According to DFT (r2SCAN), an O atom (bonded to 2 In and 1 Zn; 2.69 Å from the defect) at interstitial H (charge -1; as a hydroxyl; nearest metals Zn at 2.4 Å, In at 2.7 Å, Zn at 2.8 Å, In at 2.9 Å and In at 2.9 Å) in low-density amorphous InGaZnO4 (5.24 g/cm³) (remark: such values missed their lab check; a learned potential made the glass; it may ionize in a larger cell; metals trap two of the electrons, and in HSE06 such forms are almost never as stable as charge +1) has a C_Q(¹⁷O) of 3.66 MHz and an asymmetry parameter η of the electric field gradient tensor of 0.47.